Calculated properties

At the HISS level, a Si dangling bond (backed by two O and one Si) with added H near the interface of SiO2 on Si(111) (1.4 Å into the amorphous SiO2 from interface 1) (remark: one site in one model; shallow levels aren't counted; a lower structure may be missing) shows a single stable charge state over the full range of E$_{F}$ in the Si gap of 0.00 e.